Q: What does HSE06+D3 give for orthorhombic chlorine pentafluoride in Cmc21 (remark: doubtful: two programs disagree under rev-vdW-DF2)?
A: The unit cell dimension a is 6.216 Å, the lattice constant b is 7.282 Å and the unit-cell edge length c is 7.648 Å.

Task: estimate the r2SCAN meta-GGA result for monoclinic MgCd2Zn3Te6 in Cm (-2.25% biaxial strain in the (010) plane).
Answer: unit cell dimension a 14.57 Å, lattice constant b 4.550 Å, unit-cell edge length c 12.35 Å, crystal density 5.445 g cm⁻³, average nearest-neighbour interatomic distance 2.663 Å and minimum first-shell distance around Mg 2.718 Å

Task: estimate the r2SCAN meta-GGA result for tetragonal Mg2ZrCu in I4/mmm.
Answer: unit cell dimension a 4.450 Å, unit-cell edge length c 15.42 Å, crystal density 4.424 g cm⁻³, average nearest-neighbour interatomic distance 2.828 Å and d_min(Cu–any atom) 2.705 Å

Task: estimate the HSE06 hybrid DFT result for α-quartz germanium dioxide (-1% uniaxial strain along [0001]).
Answer: unit cell dimension a 5.078 Å, unit-cell edge length c 5.638 Å, crystal density 4.139 g cm⁻³, average nearest-neighbour interatomic distance 1.735 Å, minimum first-shell distance around O 1.735 Å and distance from O to its farthest first-shell neighbor 1.740 Å
Measurements on unstrained GeO2 (hexagonal, P3121) find a = 4.986, c = 5.647 Å and a density of 4.23 g/cm³ (298 K).